Calculated properties

| crystal | system | theory | remark | result |
|---|---|---|---|---|
| monolayer MoS2, with one top S in 16 missing | etch step NF3(g) → F (on 2 Mo) + NF2 (near the surface, with no covalent bond to it) (NF3 breaking its N-F bond), 1.40 nm² cell | transition-state theory on r2SCAN+rVV10 | not checked against measurements; the path was followed in a higher electronic state | log10 of the rate of crossing the barrier in s⁻¹ (from the gas at 1 Torr, per free site, 25 °C) 1.3; log10 of the rate of crossing the barrier in s⁻¹ (from the gas at 1 Torr, per free site, 250 °C) 1.9; log10 of the rate of crossing the barrier in s⁻¹ (from the gas at 1 Torr, per free site, 600 °C) 2.5; log10 of the rate constant of crossing the barrier in s⁻¹ (from the adsorbed state, 25 °C) 8.2; log10 of the rate constant of crossing the barrier in s⁻¹ (from the adsorbed state, 250 °C) 9.9 |
| amorphous In2O3 | In atom (neighbours O at 2.11, 2.15, 2.21, 2.25 and 2.31 Å; H at 1.90 Å; nearest metal In at 3.18 Å; 1.9 Å from the defect) at interstitial H (charge -1; as H on metal; nearest metals In at 1.9 Å, In at 2.0 Å, In at 2.8 Å, In at 2.8 Å and In at 3.1 Å) | r2SCAN ΔSCF | not checked against measurements; a learned potential made the glass; usually not the lowest form at this charge; includes a lasting rearrangement of the glass; without the cell's charged background, about 0.2 eV higher per unit of positive charge | core-level In 3d binding-energy shift (relative to its element's mean in the defect-free film) -0.15 eV |
| an isolated pair of neutral N and Pt atoms | lowest electronic state found, the interaction energy over the bare nuclei's repulsion | scalar-relativistic r2SCAN | not checked against measurements | screening function (0.2 Å apart) 0.218; screening function (0.25 Å apart) 0.168; screening function (0.3 Å apart) 0.131; screening function (0.35 Å apart) 0.102; screening function (0.4 Å apart) 0.0811; screening function (0.45 Å apart) 0.0652 |
| gas-phase reaction TiH(NEtMe)3 → Ti(NEtMe)2 + HNEtMe | - | PBE0-D3(BJ) | not checked against measurements; the saddle lies below the separated products; the products need a change of spin | activation enthalpy at 298 K (one step) 195.0 kJ/mol; activation entropy at 298 K and 1 bar (one step) 8 J/(mol K) |
| HfO$_{2}$(001) (monoclinic, fluorinated, bridging F: 7.6 nm⁻²) | Cl atom (bonded to Hf; one of 2 alike) of intact adsorbed HfCl4, coverage 0.95 per nm² | r2SCAN ΔSCF on r2SCAN+rVV10 geometries | not checked against measurements; one of several forms of this termination; the surface is metastable, as it has a lower form | core-level Cl 2p3/2 binding-energy shift (relative to Cl bonded to Hf in gaseous HfCl4) -1.87 eV; initial-state part of the Cl 2p3/2 shift (relative to Cl bonded to Hf in gaseous HfCl4) -0.89 eV; final-state (screening) part of the Cl 2p3/2 shift (relative to Cl bonded to Hf in gaseous HfCl4) -0.98 eV |
| gas-phase reaction Al(C2H5)2(EtCp) → Al(C2H5)(EtCp) + C2H5 | - | CCSD(T)//PBE0-D3(BJ) | not checked against measurements | reaction enthalpy at 298 K 300.9 kJ/mol |
| gaseous AlFBr⁺ | singlet, cation of: bromofluoroaluminium | ωB97X-D3(BJ) | - | Hirshfeld charge on the Al atom 1.08 e; Hirshfeld charge on the F atom -0.20 e; Hirshfeld charge on the Br atom 0.12 e |
| layered hexagonal (held flat) AlN with Sc on 50% of the cation sites, with the dopants filling whole columns along c | stress-free, Al24Sc24N48 cell | DFT-LDA | not checked against measurements | energy relative to the wurtzite phase 8.4 meV per formula unit |